DFT results

ordered Mg0.5Zn0.5Se0.5S0.5 [No. 156]
functional: DFT-r2SCAN
remark: signs depend on the cell's orientation
NLO coefficient d22: -5.63 pm/V
NLO coefficient d33: 3.81 pm/V
NLO coefficient d31: -3.14 pm/V

SnRh2MgO6 [No. 146]
functional: DFT-r2SCAN
remark: signs depend on the cell's orientation
NLO coefficient d33: 28.6 pm/V
NLO coefficient d22: -13.8 pm/V
NLO coefficient d31: -3.94 pm/V
NLO coefficient d11: 3.75 pm/V

MgSrBaAs2 [No. 36]
functional: DFT-r2SCAN
remark: signs depend on the cell's orientation
NLO coefficient d31: -13.0 pm/V
NLO coefficient d32: -6.89 pm/V
NLO coefficient d33: -3.76 pm/V

In3PO4 [No. 173]
functional: DFT-r2SCAN
remark: signs depend on the cell's orientation
NLO coefficient d33: -33.9 pm/V
NLO coefficient d31: -3.31 pm/V

SnAg2BaTeS3 [No. 1]
functional: DFT-r2SCAN
remark: signs depend on the cell's orientation
NLO coefficient d33: -6.67 pm/V
NLO coefficient d14: -5.13 pm/V
NLO coefficient d16: -1.04 pm/V
NLO coefficient d11: 0.27 pm/V

GaAgSeS [No. 24]
functional: DFT-r2SCAN
remark: signs depend on the cell's orientation
NLO coefficient d14: -25.3 pm/V

Zn2BiSbO6 [No. 146]
functional: DFT-r2SCAN
remark: signs depend on the cell's orientation
NLO coefficient d33: 9.37 pm/V
NLO coefficient d31: 1.21 pm/V
NLO coefficient d11: -0.13 pm/V
NLO coefficient d22: 0.12 pm/V

SrTi2O5 [C2]
functional: DFT-r2SCAN
remark: signs depend on the cell's orientation
NLO coefficient d22: -11.6 pm/V
NLO coefficient d16: -2.30 pm/V
NLO coefficient d23: -2.05 pm/V
NLO coefficient d14: -0.06 pm/V